Simulation summary

ordered Mg0.5Cd0.5Se [No. 166], keeping the MgZnSe2 lattice / GGA-PBE (remark: doubtful) / hole effective mass (harmonic mean over directions) 0.581 mₑ